Calculated properties

Calculations on CoCp2 adsorbed on hydroxylated α-Al2O3(0001), with 15.3 bridging OH per nm² (coverage 0.73 per nm², intact) with r²SCAN+rVV10 yield a closest nonbonded contact between adsorbate H and surface O of 2.22 Å, a maximum change in Co–C bond length upon adsorption of 0.071 Å and a largest change in C-C bond length on adsorption of 0.036 Å.
Calculations on Si(nPr)Cl3 adsorbed on amorphous SiO2 with 4.1 Si-CH3 per nm² (molecularly adsorbed at 0.69 per nm²) with r²SCAN+rVV10 (remark: one small patch, and a learned potential made the glass) yield a closest nonbonded contact between adsorbate H and surface O of 2.36 Å.